IrRhCdGa (F-43m, No. 216) by PET-OMAD-S (machine-learned potential) → shear modulus (Hill average) 60.85 GPa, Young's modulus (Hill average) 165.5 GPa, elastic constant C11 259.3 GPa, elastic constant C12 164.9 GPa, elastic constant C44 72.14 GPa, Poisson's ratio (Hill average) 0.360
AlAu2Cu9 (P-3m1, No. 164) by EAM (force field) → transverse speed of sound in a polycrystal 1.429 km/s, elastic Debye temperature 203.7 K
SrZnSn3 (I4mm, No. 107) by rVV10 → density of states within about 0.2 eV of the Fermi level 0.379 states/eV per atom
Sc3BiSeTe5 (Cm), +2% biaxial strain in the (100) plane, other dimensions held by vdW-DF2 → theoretical smallest direct gap 0.902 eV
InGa5P6 (R3, No. 146) by PET-OMat-S (machine-learned potential) → energy of formation -0.37 eV per atom
RbRhSe2 (R3m) by PET-MAD-S 1.6+D3(BJ) (machine-learned potential) → bulk modulus 60 GPa
Cs3La3S3Te2Se (Cm) by SevenNet-0 (machine-learned potential) → shear modulus (Hill average) 12.03 GPa, Young's modulus (Hill average) 30.92 GPa, Poisson's ratio (Hill average) 0.285, longitudinal speed of sound in a polycrystal 2.950 km/s, transverse speed of sound in a polycrystal 1.616 km/s, elastic Debye temperature 160.4 K
Ba3SrBi2O (Immm, No. 71) by DFT (PBEsol) → bulk modulus 38 GPa
B20 CoSi, uniaxial strain ε = +2.4% along [110] by r2SCAN+rVV10 → theoretical band gap 0.00 eV
CsIrSe2 (R3m, No. 160) by SevenNet-l3i5 (machine-learned potential) → elastic constant C44 19.18 GPa, Poisson's ratio (Hill average) 0.328, longitudinal speed of sound in a polycrystal 3.458 km/s, transverse speed of sound in a polycrystal 1.748 km/s, elastic Debye temperature 195.2 K
MgCdS2 (P3m1, No. 156), uniaxial strain ε = -2% along [1-100] by HSE06 hybrid DFT → theoretical band gap 2.81 eV
Nb4GeSn3 (P-43m, No. 215) by DFT (PBEsol) (remark: without LO-TO splitting) → top optical phonon 264 cm⁻¹
ScIrSn (F-43m) by r2SCAN+rVV10 → energy of formation -0.78 eV per atom
BaMgF2 (R-3m) by SOGGA → bulk modulus 45 GPa
LaCdAsO (P4/nmm, No. 129) by r2SCAN meta-GGA → volume 20.8 Å³ per atom
TiAuZnAl (Pmmm, No. 47) by HSE06 hybrid DFT → transverse speed of sound in a polycrystal 2.627 km/s, elastic Debye temperature 348.7 K